Calculated properties

Task: estimate the transition-state theory on r2SCAN+rVV10 (no better than guessing on published processes) result for the initial uptake of bis(tert-butylimido)bis(dimethylamido)molybdenum with no inhibitor on bare C54-TiSi₂(001) vs. a-SiO₂ (4.1 OH/nm²) (p_precursor = 10 Pa) (remark: this method missed its lab check on sticking probabilities; first steps on ideal surfaces, not a film's selectivity; one patch of a glass that a learned potential made; the slab has a lower form; this approach missed its lab check on selectivity; uptake on SiO2 may be too high; uptake on TiSi2(001) may be too high).
Answer: decimal log of the ratio of uptake rates on TiSi₂(001) and on SiO₂ at 150 °C 0.0, decimal log of the ratio of uptake rates on TiSi₂(001) and on SiO₂ at 250 °C 0.0 and decimal log of the ratio of uptake rates on TiSi₂(001) and on SiO₂ at 350 °C 0.0